DFT results

rev-vdW-DF2//r2SCAN+rVV10 gives the reaction Cl* + Si3H8 → SiH3* + SiH2(SiH3)Cl on Si(100)-2×1:Cl, with a single Cl on every dimer atom (simulation cell cross-section 1.18 nm²) (remark: r2SCAN+rVV10 missed its lab check on barriers; a higher saddle may lie on the way; a lower path may exist; other bonds change too; the saddle covers only part of the step) an activation barrier (from the adsorbed state) of 1.56 eV and a transition-state energy (relative to the separated reactants) of 1.25 eV. r2SCAN+rVV10 gives the reaction O-H* + ZnEt2 → O-ZnEt* + C2H6 (ZnEt2 = diethylzinc) on amorphous HfO2 film surface with an areal OH density of 6.7/nm² (simulation cell cross-section 1.19 nm²) (remark: this method missed its lab check on barriers; one patch of a glass that a learned potential made) an activation barrier (from the adsorbed state) of 0.61 eV and a transition-state energy (relative to the separated reactants) of -0.45 eV. HSE06-D3(BJ)//r2SCAN+rVV10 gives the reaction O-H* + Si(NCO)4 → O-Si(NCO)3* + HNCO on methylated amorphous SiO2 (a model of SiOCH), with 2.8 Si-CH3 and 1.4 OH per nm² (1.45 nm² cell) (remark: r2SCAN+rVV10 missed its lab check on barriers; one patch of a glass that a learned potential made; the slab may have a lower form) an activation barrier (from the adsorbed state) of 1.42 eV and a transition-state energy (relative to the separated reactants) of 0.47 eV. r2SCAN+rVV10 predicts that the reaction [C3H4F3S]* + Ru(tmm)(CO)3 → [C3H4F3S]Ru(tmm)(CO)2* + CO (Ru(tmm)(CO)3 = tricarbonyl(trimethylenemethane)ruthenium) at a full inhibitor layer of CF3C2H4SH (bound by CF3C2H4SH → C3H4SF3* + ½ H2; 5.6 per nm²), less one molecule per cell, on clean TiN(100) (simulation cell cross-section 1.78 nm²) (remark: not checked against measurements; from a constrained structure, not a true saddle; its electronic state is in doubt) has an activation barrier (from the adsorbed state) of 4.62 eV. r2SCAN+rVV10 gives the reaction C4H9S* → C4H9* + S* at a full inhibitor layer of butanethiol (bound by BuSH → C4H9S* + ½ H2; 5.6 per nm²) on clean (110) facet of Cu (simulation cell cross-section 1.08 nm²) (remark: this method missed its lab check on layers' densities and losses; other bonds change too) an activation barrier of 0.99 eV. rev-vdW-DF2//r2SCAN+rVV10 predicts that the reaction PC8H19O3* → C8H18 + PHO3* at a full inhibitor layer of octylphosphonic acid (bound by OctPO3H2 → PC8H18O3* + ½ H2; 5.4 per nm²) on bare W(110) (1.48 nm² cell) (remark: r2SCAN+rVV10 missed its lab check on layers' densities and losses) has an activation barrier of 1.82 eV.